Computed values

Compound	System	Method	Remark	Result
baddeleyite-type hafnium dioxide	Ti–N defect pair (Ti(Hf)–N(i)), charge +2, spin 1/2, about C1 symmetry, nucleus: O with 1 N at 1.35 Å, 1 Ti at 2.18 Å and 2 Hf at 2.30 to 2.43 Å, 1.35 Å from the atom with the most spin	r2SCAN on HSE06 geometries	in a test radical the isotropic part was over 25% off the all-electron value	Fermi contact hyperfine coupling a_iso of ¹⁷O -24.7 MHz; axial component of the ¹⁷O hyperfine tensor, (A∥ − A_iso)/2 -25.2 MHz
alpha-aluminium oxide	Y–vacancy defect pair (Y(Al)–V(O)), charge -1, spin 1/2, about C1 symmetry, nucleus: O with 4 Al at 1.84 to 2.07 Å, 3.19 Å from the atom with the most spin	PBEsol on HSE06 geometries	-	Fermi contact hyperfine coupling a_iso of ¹⁷O -52.0 MHz; axial component of the ¹⁷O hyperfine tensor, (A∥ − A_iso)/2 -5.90 MHz; eQV_zz/h at the ¹⁷O nucleus 2.25 MHz; atomic spin population (Voronoi partitioning) 0.054 electrons